At the r²SCAN on HSE06 geometries level, a Ca–N defect pair (Ca$_{\mathrm{Hf}}$–N$_{\mathrm{O}}$) in monoclinic hafnium dioxide (charge 0, spin 1/2, on the O site with 3 Hf at a mean 2.08 Å, about C1 symmetry, nucleus: Hf with 6 O at 2.05 to 2.25 Å and 1 N at 2.40 Å, 2.4 Å from the atom with the most spin) (remark: the isotropic part lacks core polarization) shows a Hf-177 isotropic HFCC of -12.2 MHz and a dipolar ¹⁷⁷Hf hyperfine coupling constant T (A∥ = a$_{iso}$ + 2T) of 1.43 MHz.